We ran RPBE on rescaled r2SCAN geometries on a freestanding 0.8 nm thick membrane with (110) surface orientation, made of orthorhombic TiSi2 in No. 63 (atomic layers: 14, termination: Si on both faces, as-cut spacing to next Si layer: 0.40 Å) (remark: not checked against measurements) and found that its excess energy over the bulk crystal (0 K, surplus atoms referred to diamond Si) is 0.359 eV/atom and its excess energy per nominal surface area (0 K, surplus atoms referred to diamond Si) is 1.59 J/m².
When a freestanding 1.13 nm thick membrane with (101) surface orientation, made of tetragonal Al3Ti in No. 139 (D0₂₂ structure, 13 atomic layers, Al-terminated on both faces with the cut 0.87 Å above the next Al layer) is calculated with r2SCAN (remark: not checked against measurements), the excess energy over the bulk crystal (0 K, surplus atoms referred to Al metal) is 0.284 eV/atom and the excess energy per nominal surface area (0 K, surplus atoms referred to Al metal) is 1.65 J/m².
We ran RPBE on rescaled r2SCAN geometries on a freestanding [111]-oriented nanowire, 1 nm in diameter, of cubic ScAl in No. 221 (Al12Sc12 per period, 24 atoms in total) (remark: not checked against measurements; partly reconstructed from the ideal cut) and found that its excess energy over the bulk crystal (0 K) is 0.613 eV/atom and its excess energy per nominal surface area (0 K) is 1.25 J/m².
We ran RPBE on rescaled r2SCAN geometries on a freestanding [001]-oriented nanowire, 0.76 nm in diameter, of orthorhombic Ni2Si in No. 62 (Ni20Si10 per period, 30 atoms in total) (remark: not checked against measurements) and found that its excess energy over the bulk crystal (0 K) is 0.658 eV/atom and its excess energy per nominal surface area (0 K) is 1.81 J/m².